zircon (ZrSiO4), tantalum in an interstitial position by DD-RSH-CAM (remark: a lower state may be missing; spin-orbit coupling matters here, and is left out; less sure for a partly filled d or f shell; an unsure finite-size correction; a charge may not be stable; this method missed its lab check) -> (5+/4+) CTL above the VBM 3.77 eV, (5+/4+) CTL below the CBM 4.23 eV